RuCa$_{15}$O$_{16}$ (space group Im-3m, No. 229); r2SCAN; atomic volume: 13 Å3/atom